DFT results

Task: estimate the LDA result for ZrLiCsF6 (P312, trigonal).
Answer: hole conductivity effective mass (directional harmonic mean) 1.956 m₀

Task: estimate the PBEsol result for TiSi2C3 (Pmm2, orthorhombic) (remark: doubtful).
Answer: hole conductivity effective mass (directional harmonic mean) 1.011 m₀